trigonal HfI6Ru (P-31m), (0001) in-plane biaxial strain of +1.5% / rVV10 / lowest optical phonon at the zone centre (negative if imaginary) -50.24 cm⁻¹